DFT results

At the r2SCAN+rVV10 level, one H2 molecule on free-standing graphene with a divacancy rebuilt as three pentagons and three heptagons (split apart and chemisorbed) (remark: one such state, which may not be the lowest) shows an out-of-plane distance of the mass center from the middle plane of the sheet of 0.07 Å, a centre-of-mass distance from the centre of the defect measured parallel to the sheet of 1.96 Å, a Bader charge of the molecule's atoms together of 0.15 e, a nearest H–C distance (H in the molecule, C in the sheet) of 1.10 Å, a H-H distance between the molecule's formerly bonded atoms of 3.035 Å and a greatest distance by which a membrane atom is displaced of 0.35 Å.